Ta2WMoSe8 (space group P1), neutral Mo-on-Se antisite (site 7 of 8), 24-atom cell
functional: LDA
density of states within about 0.4 eV of the Fermi level: 0.382 states/eV per atom

Ba2Mg17 (space group R-3m), neutral Mg vacancy (10-fold site), 38-atom cell, Ba-rich
functional: mBEEF
remark: doubtful: it includes the strain energy of another functional's geometry
defect formation energy: 0.93 eV

HfTiSnSe₅S (space group Cm)
functional: rev-vdW-DF2
density of states within about 0.4 eV of the Fermi level: 0.258 states/eV per atom
energy of mixing from HfTiSnS6 and HfTiSnSe6 in the Cm structure: -4.812 meV/atom

FrAuI2Cl (space group I4/mmm), (100) surface, 8.1 Å film
functional: PBEsol
surface energy: 0.13 J/m2